Calculated properties

Compound & Space group & System & Functional & Result & measured \\
\hline
TiSnS4 & P3m1 & - & HSE06+D3(BJ) & theoretical minimum direct band gap 1.409 eV & - \\
BrCl$_{4}$IRb$_{2}$S & #107 & - & r2SCAN meta-GGA & theoretical minimum direct band gap 1.920 eV & - \\
AlAs$_{2}$B & #115 & -0.75% equibiaxial strain in (001) & DFT-LDA & theoretical minimum direct band gap 0.460 eV & - \\
CaSe$_{3}$Sr$_{2}$ & #164 & - & HSE06 hybrid DFT & theoretical minimum direct band gap 3.821 eV & - \\
BaHLiS & #129 & - & HSE06 hybrid DFT & theoretical minimum direct band gap 3.058 eV; hole eff. mass (directional harmonic avg.) 7.769 m₀ & - \\
BeO & #223 & under an applied pressure of 5 GPa & DFT (PBEsol) & theoretical minimum direct band gap 5.269 eV & BeO (P63mc) at ambient pressure: band gap 10.6 eV \\
Ba$_{3}$HfO$_{9}$Zr$_{2}$ & #164 & under +2.25% shear between [0001] and [11$\bar{2}$0] & HSE06 hybrid DFT & theoretical minimum direct band gap 4.988 eV; strain energy 2.582 meV atom⁻¹; shear stress 2.507 GPa & - \\
Bi$_{3}$O$_{2}$S$_{3}$ & #139 & - & HSE06+D3(BJ) & theoretical minimum direct band gap 0.755 eV & - \\
CsK2RhCl6 & R-3 & at 6 GPa & N12-SX & theoretical minimum direct band gap 3.775 eV & - \\
K$_{2}$SSbScTe$_{3}$ & #6 & - & HSE06 hybrid DFT & theoretical minimum direct band gap 2.006 eV & - \\
Hf$_{3}$S$_{3}$SeTe$_{2}$ & #157 & - & HSE06+D3(BJ) & theoretical minimum direct band gap 1.583 eV; modulus of rigidity (Hill average) 30.50 GPa; Hill-averaged Young's modulus 73.59 GPa; C$_{11}$ 132.0 GPa; C$_{12}$ 26.04 GPa; C$_{13}$ 11.37 GPa & - \\
Ag3TaSSe3 & R3m & - & HLE16 & theoretical minimum direct band gap 2.134 eV & - \\
Br$_{3}$Cl$_{3}$GeRbSc & #1 & - & LC-ωPBE & theoretical minimum direct band gap 9.172 eV & - \\
kesterite Cu$_{2}$S$_{4}$SnZn & - & +2.4% biaxial strain in (001), no Poisson relaxation & HSE06 hybrid DFT & theoretical minimum direct band gap 1.159 eV & - \\
MgAg2SiS4 & I-4 & - & DFT-LDA & theoretical minimum direct band gap 1.860 eV & - \\
Si7Sn & I-42m & - & r2SCAN0 & theoretical minimum direct band gap 1.890 eV & - \\
CCaCsFO$_{3}$ & #187 & - & HSE06 hybrid DFT & theoretical minimum direct band gap 6.175 eV & - \\
BaSn$_{2}$Te$_{4}$Tl$_{2}$ & #12 & [010] axis strained uniaxially by +1.5% & DFT-LDA & theoretical minimum direct band gap 0.761 eV & - \\
ordered Ge$_{0.7}$Si$_{0.3}$ & #160 & - & r2SCAN+SOC & theoretical minimum direct band gap 0.780 eV & - \\
BeCs$_{4}$Sb$_{2}$ & #166 & constrained to the Cs$_{4}$BeAs$_{2}$ lattice & DD-RSH-CAM & theoretical minimum direct band gap 2.699 eV & - \\
Cs$_{2}$FRbTe & #123 & - & HLE17 & theoretical minimum direct band gap 2.827 eV & - \\
zinc-blende MgSe & #216 & +3% equibiaxial strain in (001) & DFT (PBEsol) & theoretical minimum direct band gap 2.325 eV & unstrained MgSe (zinc blende, F-43m): band gap 4.05 eV (300 K) \\
AgGeHgNaSSe$_{3}$ & #1 & -1% equibiaxial strain in (010) & DSH+SOC & theoretical minimum direct band gap 1.607 eV & - \\
CdPSbSi & #24 & - & HSE06 hybrid DFT & theoretical minimum direct band gap 1.096 eV & - \\
rock-salt SrS & Fm-3m & -0.8% uniaxial strain along [111] & DFT-LDA & theoretical minimum direct band gap 2.749 eV & unstrained SrS (NaCl type, Fm-3m): smallest direct gap 4.83 eV (single crystal, 2 K, direct gap at X point) \\
In4PAs2Sb & P-4m2 & - & M11 & theoretical minimum direct band gap 4.294 eV & - \\
YAgS2 & P-421m & on the lattice of YAgSe2 & evGW0@r2SCAN & theoretical minimum direct band gap 2.394 eV & - \\
Rb4SeTe & P4/mmm & on the lattice of K4SeTe & DD-r2SCANH & theoretical minimum direct band gap 3.862 eV & - \\
AlGaN$_{4}$Sc$_{2}$ & #123 & under an applied pressure of 7.5 GPa & HLE17 & theoretical minimum direct band gap 1.216 eV & - \\
CdCl2-type Cl$_{2}$Mg & - & - & HSE06+D3(BJ) & theoretical minimum direct band gap 7.032 eV & band gap 9.2 eV \\
ordered Sn$_{0.8}$Ge$_{0.2}$Te & #79 & under +3.38% shear between [100] and [001] & HISS & theoretical minimum direct band gap 0.545 eV; strain energy -4.746 meV atom⁻¹; shear stress -0.119 GPa & - \\
BrTeTl$_{3}$ & #12 & +1.5% equibiaxial strain in (100) & evGW@r2SCAN & theoretical minimum direct band gap 1.393 eV & - \\